Q: What does r2SCAN give for calcium palladium fluoride (Ca<sub>2</sub>PdF<sub>6</sub>) in Cmce, no. 64?
A: The square root of the per-axis mean-square displacement (MSD) of Ca at 298 K is 0.083 angstrom, the square root of the per-axis mean-square displacement (MSD) of Pd at 298 K is 0.078 angstrom and the square root of the per-axis mean-square displacement (MSD) of F at 298 K is 0.103 angstrom.

Task: estimate the r2SCAN result for SrHg<sub>2</sub>O<sub>2</sub>Cl<sub>2</sub> in P2<sub>1</sub>/c, no. 14.
Answer: square root of the per-axis mean-square displacement (MSD) of Sr at 298 K 0.109 angstrom, square root of the per-axis mean-square displacement (MSD) of Hg at 298 K 0.113 angstrom, square root of the per-axis mean-square displacement (MSD) of O at 298 K 0.113 angstrom and square root of the per-axis mean-square displacement (MSD) of Cl at 298 K 0.134 angstrom

Task: estimate the r²SCAN+U result for rhombohedral double perovskite lanthanum nickel manganite.
Answer: square root of the per-axis mean-square displacement (MSD) of La at 298 K 0.072 angstrom, square root of the per-axis mean-square displacement (MSD) of Ni at 298 K 0.060 angstrom, square root of the per-axis mean-square displacement (MSD) of Mn at 298 K 0.054 angstrom and square root of the per-axis mean-square displacement (MSD) of O at 298 K 0.090 angstrom

Q: What does r2SCAN give for zinc gallate in Imma, no. 74?
A: The square root of the per-axis mean-square displacement (MSD) of Zn at 298 K is 0.072 angstrom, the square root of the per-axis mean-square displacement (MSD) of Ga at 298 K is 0.061 angstrom and the square root of the per-axis mean-square displacement (MSD) of O at 298 K is 0.068 angstrom.

Q: What does r2SCAN give for SrLa<sub>2</sub>S<sub>2</sub>F<sub>4</sub> in I4/mmm, no. 139?
A: The square root of the per-axis mean-square displacement (MSD) of Sr at 298 K is 0.078 angstrom, the square root of the per-axis mean-square displacement (MSD) of La at 298 K is 0.075 angstrom, the square root of the per-axis mean-square displacement (MSD) of S at 298 K is 0.083 angstrom and the square root of the per-axis mean-square displacement (MSD) of F at 298 K is 0.105 angstrom.

Q: What does r2SCAN give for intermetallic LaNiIn<sub>4</sub> in Cmcm, no. 63?
A: The square root of the per-axis mean-square displacement (MSD) of La at 298 K is 0.093 angstrom, the square root of the per-axis mean-square displacement (MSD) of Ni at 298 K is 0.094 angstrom and the square root of the per-axis mean-square displacement (MSD) of In at 298 K is 0.100 angstrom.

Task: estimate the r2SCAN result for rubidium copper sulfide (RbCu<sub>3</sub>S<sub>2</sub>) in C2/m, no. 12.
Answer: square root of the per-axis mean-square displacement (MSD) of Rb at 298 K 0.130 angstrom, square root of the per-axis mean-square displacement (MSD) of Cu at 298 K 0.144 angstrom and square root of the per-axis mean-square displacement (MSD) of S at 298 K 0.114 angstrom

Task: estimate the r2SCAN result for ScGaO3 in P63cm.
Answer: square root of the per-axis mean-square displacement (MSD) of Sc at 298 K 0.063 angstrom, square root of the per-axis mean-square displacement (MSD) of Ga at 298 K 0.058 angstrom and square root of the per-axis mean-square displacement (MSD) of O at 298 K 0.069 angstrom